Relaxed structures from a DFT study of Cu on Al's site at the Al core of the 90° Shockley partial in AlAs (F-43m)

They can include metastable forms and reference structures, such as a clean host or a free molecule. Learned potentials proposed many of the starting structures, and made any amorphous part.

The defect in the dipole's cell (Al287As288Cu), relaxed in r2SCAN:
576
Lattice="19.6482 -19.728 0.0167 22.0094 19.728 -0.0284 0 0 16.0645" pbc="T T T"
As 20.449 -16.856 0.014
Al 22.751 -16.025 0.02
As 15.684 -13.561 0.012
As 22.641 -13.564 0.011
Al 18.013 -12.737 0.013
As 10.991 -10.27 0.024
As 17.982 -10.275 0.008
Al 20.305 -9.453 0.005
As 20.342 -6.99 0.002
As 27.231 -6.999 0
Al 22.66 -6.162 -0.001
Al 29.539 -6.213 0.02
Al 8.638 -6.104 0.017
As 29.606 -3.745 0.015
As 8.573 -3.634 0.019
Al 3.834 -2.864 0.015
Al 1.125 0.417 0.018
As 35.478 2.831 0.01
As 7.663 2.892 -0.002
Al 23.503 3.711 -0.011
Al 37.806 3.706 -0.012
As 30.649 6.115 0.039
As 16.716 6.155 -0.005
As 23.627 6.171 -0.004
Al 19.016 6.975 -0.007
Al 25.958 6.991 0.003
Al 32.989 6.97 0.005
As 12.158 9.434 -0.013
As 19.058 9.435 0.003
As 26.004 9.457 0
Al 14.462 10.22 0.025
Al 21.359 10.272 -0.006
Al 28.333 10.289 0.013
As 21.328 12.736 -0.008
As 28.321 12.761 -0.003
Al 16.725 13.483 -0.004
Al 23.637 13.565 -0.01
As 23.528 16.026 -0.021
Al 18.892 16.828 -0.022
As 3.469 -0.416 0.081
Al 8.118 0.446 0.092
Al 30.631 3.634 0.098
As 14.434 12.668 0.072
Al 31.923 -3.019 0.229
Cu 14.061 0.632 0.159
As 32.479 -0.611 0.744
Al 11.831 0.687 1.549
As 34.782 -0.618 1.75
As 12.25 -3.62 1.881
As 28.847 -0.472 1.939
Al 24.351 0.427 1.929
As 16.986 -16.846 2.015
Al 19.302 -16.018 2.021
As 19.18 -13.561 2.018
As 26.073 -13.521 1.995
Al 14.482 -12.765 2.022
Al 21.492 -12.739 2.016
As 14.478 -10.285 2.016
As 21.455 -10.28 2.011
As 28.341 -10.273 1.997
Al 16.816 -9.453 2.017
Al 23.761 -9.45 2.01
Al 30.655 -9.519 2.008
Al 9.826 -9.409 2.036
As 30.645 -7.084 2.013
As 16.858 -6.984 2.018
As 23.791 -6.993 2.005
As 9.838 -6.918 2.027
Al 19.195 -6.164 2.011
Al 26.099 -6.185 2.004
Al 12.19 -6.093 1.963
As 5.056 -3.664 2.03
As 19.326 -3.702 2.011
As 26.196 -3.722 1.996
Al 35.154 -3.05 2.017
Al 21.662 -2.865 1.997
Al 28.501 -2.932 2.013
Al 14.664 -2.85 1.984
As 14.985 -0.428 2.016
As 21.997 -0.413 1.976
Al 17.344 0.406 1.958
Al 39.333 0.43 1.971
As 4.247 2.868 2.006
As 17.699 2.856 1.978
As 24.679 2.876 1.985
As 10.994 2.965 1.95
Al 34.199 3.585 2.021
Al 20.016 3.687 1.987
Al 27.047 3.68 1.999
Al 6.506 3.762 1.977
Al 13.254 3.841 1.979
As 27.134 6.149 2.006
As 34.15 6.08 2.004
As 20.156 6.15 2
As 13.293 6.268 2.015
Al 8.721 7.015 1.961
Al 15.607 6.99 2.007
Al 22.468 6.991 2.002
Al 29.48 6.959 2.049
As 15.616 9.435 2.028
As 29.512 9.444 2.022
As 22.519 9.456 2.004
Al 17.911 10.252 2.011
Al 24.837 10.288 2.006
As 17.874 12.707 2.014
As 24.82 12.755 2.001
Al 20.164 13.546 2.001
Al 27.144 13.597 2.006
As 20.048 16.006 1.987
Al 22.337 16.848 1.984
As 22.005 19.303 1.987
Al 32.937 -6.308 2.122
Al 7.388 -2.786 2.06
Al 4.691 0.426 2.054
As 7.091 -0.332 2.177
As 31.764 2.783 2.154
As 32.894 -3.87 2.265
Al 31.078 0.413 2.475
As 11.813 -0.409 3.777
Al 11.199 -2.792 3.942
As 38.126 -0.425 3.921
Al 27.694 0.417 3.893
Al 35.746 0.416 3.888
As 20.454 -16.856 4.026
Al 22.756 -16.027 4.032
As 15.682 -13.571 4.024
As 22.636 -13.571 4.024
Al 18.011 -12.745 4.024
Al 24.933 -12.742 4.019
As 10.992 -10.282 4.036
As 17.984 -10.284 4.02
As 24.888 -10.291 4.016
Al 20.306 -9.459 4.018
Al 27.19 -9.493 4.008
Al 13.32 -9.413 4.019
As 27.187 -7.053 4.013
As 20.346 -6.999 4.013
As 13.342 -6.927 4.002
Al 29.501 -6.338 4.021
Al 22.66 -6.165 4.011
Al 15.701 -6.133 4.025
Al 8.687 -6.019 4.041
As 29.492 -3.917 4.005
As 36.29 -3.773 4.047
As 15.793 -3.667 4.029
As 22.785 -3.705 4.003
As 8.716 -3.502 4.049
Al 3.81 -2.872 4.027
Al 18.167 -2.859 4.009
Al 25.101 -2.879 3.999
As 3.474 -0.418 4.015
As 18.466 -0.406 4.004
As 25.391 -0.423 3.966
Al 1.147 0.42 3.998
Al 20.841 0.418 3.987
As 28.205 2.84 4.028
As 14.317 2.872 3.974
As 21.173 2.869 3.99
As 35.456 2.857 4.009
As 7.571 3.018 4.013
Al 16.614 3.685 4.003
Al 23.509 3.704 3.991
Al 37.802 3.697 3.988
Al 9.87 3.79 3.986
As 16.718 6.146 4.016
As 9.859 6.235 3.966
As 23.635 6.169 4.004
Al 12.153 7.032 4.018
Al 19.019 6.969 4.011
Al 25.966 6.997 4.01
Al 32.99 6.957 4.02
As 19.055 9.428 4.015
As 12.148 9.467 4.02
As 26.019 9.47 4.011
Al 14.467 10.208 4.044
Al 21.356 10.267 4.013
Al 28.351 10.315 4.022
As 21.322 12.729 4.008
As 28.362 12.802 4.011
Al 16.726 13.497 4.03
Al 23.629 13.558 4.005
As 23.512 16.017 3.994
Al 18.889 16.848 3.985
Al 14.094 0.399 4.11
Al 30.617 3.626 4.149
As 30.645 6.107 4.081
As 14.451 12.645 4.089
Al 31.703 -3.044 4.268
Al 8.047 0.62 4.298
As 31.186 -0.624 4.802
Al 10.351 0.621 5.426
As 28.871 -0.617 5.774
As 34.813 -0.481 5.929
Al 39.316 0.418 5.939
As 16.965 -16.857 6.027
Al 19.288 -16.03 6.033
As 19.171 -13.571 6.034
As 26.064 -13.523 6.044
Al 14.518 -12.729 6.034
Al 21.485 -12.749 6.033
As 14.496 -10.261 6.023
As 21.447 -10.289 6.029
As 28.339 -10.272 6.019
Al 23.752 -9.46 6.022
Al 30.646 -9.495 6.046
Al 9.83 -9.41 6.044
Al 16.832 -9.447 6.027
As 16.873 -6.987 6.019
As 23.776 -7.006 6.021
As 9.844 -6.919 6.043
Al 19.204 -6.162 6.017
Al 26.084 -6.213 6.021
Al 12.194 -6.074 6.028
As 26.157 -3.76 6.017
As 5.014 -3.705 6.029
As 19.334 -3.702 6.004
As 12.253 -3.586 6.033
Al 28.465 -3.037 6.001
Al 21.669 -2.865 6.009
Al 35.131 -2.946 6.037
Al 7.327 -2.815 6.04
As 21.995 -0.413 5.988
Al 24.324 0.439 5.983
As 4.222 2.871 6.033
As 10.988 2.945 5.962
As 17.739 2.861 6.013
As 24.661 2.886 6.007
Al 13.274 3.74 5.991
Al 20.051 3.691 6.008
Al 27.017 3.703 6.011
Al 6.492 3.756 6.044
As 13.29 6.19 6.005
As 20.168 6.154 6.017
As 27.125 6.166 6.025
As 34.198 6.158 6.027
Al 8.716 7.01 5.985
Al 15.595 6.974 6.027
Al 22.479 6.987 6.014
As 22.518 9.449 6.019
As 29.509 9.459 6.037
Al 17.911 10.237 6.025
Al 24.835 10.274 6.019
As 17.882 12.689 6.026
As 24.804 12.736 6.013
Al 20.165 13.552 6.014
Al 27.124 13.567 6.014
As 20.047 16.016 5.997
Al 22.339 16.855 6
As 22.023 19.315 5.977
As 30.641 -7.057 6.052
Al 32.945 -6.299 6.108
Al 14.668 -2.807 6.063
As 6.755 -0.416 6.124
Al 4.485 0.41 6.076
Al 17.373 0.412 6.062
Al 34.277 3.694 6.053
Al 29.469 6.981 6.064
As 15.611 9.421 6.05
As 32.912 -3.857 6.195
As 15.004 -0.362 6.222
As 31.943 2.833 6.173
Al 32.596 0.455 6.487
As 10.226 -0.412 7.703
Al 10.845 -2.794 7.947
As 25.541 -0.414 7.936
Al 27.927 0.423 7.907
Al 35.972 0.396 7.89
As 20.438 -16.859 8.046
As 15.685 -13.564 8.046
As 22.635 -13.565 8.044
Al 18.014 -12.741 8.046
Al 24.924 -12.702 8.038
As 17.984 -10.278 8.04
As 24.898 -10.251 8.034
Al 20.306 -9.454 8.037
Al 27.207 -9.451 8.024
Al 13.328 -9.435 8.035
As 13.373 -6.963 8.012
As 20.343 -6.99 8.031
As 27.229 -6.996 8.031
Al 15.724 -6.157 8.031
Al 22.66 -6.16 8.029
As 36.284 -3.796 8.025
As 15.857 -3.703 8.024
As 22.79 -3.694 8.021
As 29.605 -3.741 8.048
Al 3.823 -2.866 8.048
Al 18.215 -2.875 8.024
Al 25.111 -2.862 8.017
As 18.589 -0.433 8.007
As 38.279 -0.434 7.981
Al 20.899 0.421 8.001
As 35.479 2.83 8.043
As 7.631 2.874 8.021
As 21.192 2.874 8.019
As 28.233 2.862 8
As 14.407 3.02 8.018
Al 23.517 3.713 8.02
Al 37.808 3.704 8.022
Al 9.881 3.774 7.967
Al 16.691 3.757 8.028
As 9.853 6.217 7.987
As 16.755 6.2 8.035
As 23.632 6.172 8.028
Al 12.16 6.988 8.013
Al 19.05 7.002 8.029
Al 25.961 6.988 8.036
Al 32.989 6.969 8.038
As 12.155 9.429 8.021
As 19.069 9.454 8.036
As 26 9.451 8.033
Al 21.369 10.282 8.028
Al 28.328 10.277 8.046
As 21.329 12.742 8.024
As 28.304 12.742 8.03
Al 16.725 13.482 8.029
Al 23.637 13.566 8.023
As 23.52 16.025 8.012
Al 18.893 16.828 8.011
Al 22.737 -16.026 8.051
As 10.991 -10.272 8.057
Al 29.537 -6.209 8.052
Al 8.616 -6.131 8.054
As 8.525 -3.674 8.056
As 3.451 -0.419 8.121
Al 1.114 0.414 8.056
Al 7.938 0.398 8.092
Al 30.629 3.633 8.129
As 30.649 6.115 8.07
Al 14.459 10.218 8.059
As 14.433 12.666 8.105
Al 31.923 -3.018 8.262
Al 13.981 0.622 8.295
As 32.479 -0.61 8.777
Al 11.66 0.611 9.404
As 34.783 -0.618 9.783
As 12.271 -3.582 9.894
As 26.067 -13.53 10.028
As 14.48 -10.286 10.048
As 21.455 -10.28 10.044
As 28.335 -10.268 10.027
Al 16.819 -9.457 10.049
Al 30.65 -9.515 10.037
Al 23.76 -9.448 10.044
As 30.643 -7.081 10.044
As 16.864 -6.99 10.049
As 23.789 -6.989 10.038
Al 19.199 -6.165 10.041
Al 26.097 -6.182 10.036
Al 12.2 -6.066 9.988
As 19.337 -3.704 10.04
As 26.193 -3.718 10.028
Al 35.154 -3.05 10.05
Al 21.671 -2.861 10.028
Al 28.498 -2.929 10.046
Al 14.716 -2.82 10.015
As 28.84 -0.469 9.969
As 22.026 -0.411 10.006
Al 17.554 0.404 10.046
Al 24.369 0.429 9.96
Al 39.339 0.43 10.011
As 4.231 2.864 10.038
As 10.97 2.936 9.959
As 17.767 2.867 10.034
As 24.687 2.879 10.021
Al 6.492 3.748 10.004
Al 20.066 3.702 10.035
Al 27.052 3.683 10.033
Al 13.238 3.798 10.006
As 34.15 6.08 10.037
As 13.295 6.235 10.035
As 20.177 6.163 10.037
As 27.138 6.151 10.04
Al 8.71 7.02 9.988
Al 15.604 6.988 10.044
Al 22.484 6.999 10.038
As 22.524 9.462 10.038
Al 17.91 10.253 10.045
Al 24.841 10.289 10.04
As 17.873 12.708 10.047
As 24.816 12.754 10.034
Al 20.164 13.547 10.035
Al 27.139 13.592 10.04
As 20.048 16.007 10.021
Al 22.338 16.849 10.021
As 22.014 19.305 10.036
As 16.987 -16.847 10.051
Al 19.303 -16.019 10.058
As 19.181 -13.563 10.053
Al 14.482 -12.766 10.054
Al 21.493 -12.74 10.052
Al 9.832 -9.403 10.069
As 9.849 -6.912 10.057
As 5.042 -3.672 10.063
Al 7.37 -2.797 10.099
As 15.283 -0.426 10.082
Al 4.665 0.42 10.104
Al 34.199 3.585 10.054
Al 29.484 6.962 10.083
As 15.614 9.433 10.061
As 29.517 9.447 10.055
Al 32.936 -6.307 10.154
As 7.045 -0.348 10.239
As 31.762 2.784 10.186
As 32.894 -3.87 10.298
Al 31.073 0.414 10.506
As 11.836 -0.398 11.701
Al 27.694 0.419 11.93
Al 35.745 0.416 11.921
As 24.888 -10.292 12.049
Al 27.19 -9.493 12.042
Al 13.321 -9.406 12.048
As 27.185 -7.052 12.045
As 20.345 -6.997 12.048
As 13.346 -6.919 12.026
Al 22.659 -6.162 12.045
As 29.49 -3.916 12.036
As 22.784 -3.701 12.039
Al 18.189 -2.857 12.042
Al 25.1 -2.876 12.034
Al 11.221 -2.762 11.966
As 25.392 -0.419 12.008
As 38.125 -0.425 11.956
Al 20.919 0.418 12.047
As 14.32 2.861 11.991
As 21.196 2.874 12.045
As 35.456 2.858 12.042
As 7.568 2.997 12.035
Al 16.614 3.682 12.034
Al 23.524 3.71 12.034
Al 37.802 3.698 12.022
Al 9.852 3.804 11.969
As 16.72 6.145 12.047
As 9.855 6.246 11.988
As 23.644 6.174 12.042
Al 12.152 7.033 12.028
Al 19.021 6.97 12.043
Al 25.973 7.002 12.046
As 19.056 9.429 12.048
As 12.148 9.468 12.042
As 26.024 9.474 12.045
Al 21.357 10.269 12.046
As 21.324 12.731 12.042
As 28.369 12.807 12.042
Al 23.631 13.561 12.04
As 23.515 16.02 12.03
Al 18.889 16.849 12.02
As 20.46 -16.856 12.066
Al 22.763 -16.029 12.072
As 15.682 -13.57 12.058
As 22.639 -13.572 12.06
Al 18.011 -12.744 12.058
Al 24.936 -12.745 12.053
As 10.994 -10.278 12.07
As 17.984 -10.283 12.054
Al 20.306 -9.457 12.052
Al 29.5 -6.336 12.053
Al 15.706 -6.13 12.052
Al 8.695 -6.011 12.068
As 36.29 -3.773 12.08
As 15.814 -3.67 12.057
As 8.731 -3.497 12.072
Al 3.814 -2.871 12.065
As 3.498 -0.415 12.091
As 18.592 -0.418 12.087
Al 1.163 0.421 12.052
Al 14.141 0.377 12.08
As 28.207 2.842 12.064
As 30.646 6.11 12.115
Al 32.991 6.96 12.053
Al 14.466 10.209 12.075
Al 28.356 10.32 12.055
As 14.451 12.646 12.121
Al 16.726 13.497 12.064
Al 30.617 3.628 12.182
Al 31.702 -3.043 12.299
Al 8.098 0.605 12.327
As 31.184 -0.623 12.833
Al 10.445 0.629 13.403
As 28.871 -0.617 13.809
As 10.97 2.974 13.946
As 19.334 -3.703 14.049
As 12.283 -3.579 14.049
Al 28.464 -3.038 14.035
Al 21.669 -2.866 14.05
As 34.81 -0.481 13.959
Al 24.336 0.439 14.037
Al 39.315 0.42 13.973
Al 20.024 3.686 14.046
Al 27.021 3.705 14.05
Al 13.254 3.755 13.99
As 13.283 6.205 14.017
Al 8.725 7.009 14.016
Al 22.473 6.986 14.048
As 24.813 12.743 14.046
Al 20.165 13.551 14.048
Al 27.135 13.577 14.045
As 20.049 16.016 14.031
Al 22.341 16.856 14.036
As 22.021 19.314 14.015
As 16.967 -16.855 14.06
Al 19.292 -16.028 14.069
As 19.172 -13.569 14.068
As 26.075 -13.526 14.076
Al 14.517 -12.726 14.066
Al 21.486 -12.748 14.067
As 14.495 -10.257 14.053
As 21.447 -10.288 14.062
As 28.342 -10.273 14.051
Al 23.753 -9.46 14.054
Al 30.65 -9.497 14.073
Al 9.833 -9.403 14.077
Al 16.83 -9.442 14.06
As 30.642 -7.058 14.082
As 16.87 -6.982 14.053
As 23.775 -7.005 14.054
As 9.853 -6.91 14.072
Al 32.945 -6.298 14.14
Al 19.203 -6.161 14.054
Al 26.084 -6.214 14.055
Al 12.204 -6.062 14.053
As 26.156 -3.761 14.051
As 5.035 -3.692 14.062
Al 35.13 -2.946 14.069
Al 7.356 -2.811 14.069
Al 14.697 -2.763 14.078
As 22.016 -0.417 14.062
Al 4.563 0.416 14.136
Al 17.351 0.391 14.062
As 17.71 2.848 14.052
As 4.245 2.871 14.072
As 24.667 2.887 14.05
Al 34.277 3.696 14.085
Al 6.516 3.754 14.072
As 20.161 6.15 14.051
As 27.128 6.169 14.06
As 34.198 6.159 14.059
Al 15.588 6.974 14.053
Al 29.471 6.986 14.099
As 15.611 9.422 14.08
As 22.519 9.45 14.051
As 29.513 9.465 14.07
Al 17.91 10.236 14.057
Al 24.837 10.279 14.052
As 17.883 12.688 14.059
As 32.911 -3.857 14.227
As 6.869 -0.399 14.216
As 14.996 -0.34 14.223
As 31.943 2.834 14.206
Al 32.595 0.455 14.519
As 10.533 -0.33 15.773
Al 27.932 0.421 15.945
Al 35.968 0.397 15.92
As 13.37 -6.962 16.043
Al 10.916 -2.778 15.978
As 25.548 -0.417 15.983
As 38.273 -0.435 16.01
Al 20.852 0.417 16.048
As 28.236 2.861 16.035
As 14.244 2.96 16.035
Al 16.558 3.695 16.04
Al 9.913 3.779 15.984
As 9.868 6.22 16.022
Al 12.171 6.996 16.038
Al 24.929 -12.701 16.066
As 24.901 -10.251 16.064
Al 27.211 -9.455 16.058
Al 13.328 -9.433 16.066
Al 15.719 -6.147 16.063
As 36.283 -3.796 16.056
As 15.841 -3.693 16.059
As 22.79 -3.698 16.059
Al 18.196 -2.872 16.061
Al 25.111 -2.865 16.052
As 18.525 -0.427 16.052
As 21.171 2.869 16.052
